Simulation summary

Calculations on Si on Hf's site next to Sr on Hf's site in monoclinic HfO2 in P21/c (charge -1, spin 1/2, about C1 symmetry, nucleus: Sr with 7 O at 2.27 to 2.61 Å, part of the defect, 4.41 Å from the atom with the most spin) with DD-PBE0 on HSE06 geometries (remark: this charge is never the stable one; the isotropic part lacks core polarization) yield an a_iso(⁸⁷Sr) of -5.08 MHz and a ⁸⁷Sr anisotropic hyperfine coupling b (A∥ = a + 2b) of -1.31 MHz.